| Crystal | Space group | Method | Cell volume per atom [Å³ per atom] |
|---|---|---|---|
| In2MgSeSTe2 | Cm, no. 8 | DFT-HSE06 | 32 |